Crystal & Space group & Case & Theory & Remark & Result \\
\hline
silicon-I & - & B$_\text{Si}$-Fe$_\text{i}$, total magnetization (μB): 4 for q = +1, 3 for q = 0 & DD-r²SCAN & such values missed their lab check & energy released on relaxing charge state +1 from the equilibrium geometry of charge state 0 to its own 0.09 eV; HR factor, q = +1, starting at the q = 0 geometry 3.8; effective mode energy in charge state +1, one-dimensional +1/0 configuration coordinate 23 meV; energy released on relaxing charge state 0 from the equilibrium geometry of charge state +1 to its own 0.10 eV; HR factor, q = 0, starting at the q = +1 geometry 4.0; effective mode energy in charge state 0, one-dimensional +1/0 configuration coordinate 24 meV \\
cubic Y2O3 & Ia-3 & Ti on Y's site, on the Y site with 6 O neighbours at a mean 2.28 Å, net spin 0 μB at charge +1 and 1 μB at charge 0 & DD-r²SCAN & such values missed their lab check & energy released on relaxing charge state +1 from the equilibrium geometry of charge state 0 to its own 1.32 eV; HR factor, q = +1, starting at the q = 0 geometry 21; effective mode energy in charge state +1, one-dimensional +1/0 configuration coordinate 60 meV; energy released on relaxing charge state 0 from the equilibrium geometry of charge state +1 to its own 1.33 eV; HR factor, q = 0, starting at the q = +1 geometry 23; effective mode energy in charge state 0, one-dimensional +1/0 configuration coordinate 55 meV \\
zincblende silicon carbide & - & vanadium atom occupying a Si lattice site, total magnetization (μB): 1 for q = 0, 2 for q = -1 & DD-r²SCAN & such values missed their lab check & energy released on relaxing charge state 0 from the equilibrium geometry of charge state -1 to its own 0.37 eV; HR factor, q = 0, starting at the q = -1 geometry 4.2; effective mode energy in charge state 0, one-dimensional 0/-1 configuration coordinate 81 meV; energy released on relaxing charge state -1 from the equilibrium geometry of charge state 0 to its own 0.37 eV; HR factor, q = -1, starting at the q = 0 geometry 4.3; effective mode energy in charge state -1, one-dimensional 0/-1 configuration coordinate 80 meV \\
2H-WSe2 & P63/mmc & vacancy of W, net spin 2 μB at charge 0 and 3 μB at charge -1, in a metastable form at charge 0 & r²SCAN & the spin is unsure; such values missed their lab check & energy released on relaxing charge state 0 from the equilibrium geometry of charge state -1 to its own 0.07 eV; HR factor, q = 0, starting at the q = -1 geometry 7.9; effective mode energy in charge state 0, one-dimensional 0/-1 configuration coordinate 9 meV; energy released on relaxing charge state -1 from the equilibrium geometry of charge state 0 to its own 0.06 eV; HR factor, q = -1, starting at the q = 0 geometry 7.0; effective mode energy in charge state -1, one-dimensional 0/-1 configuration coordinate 9 meV \\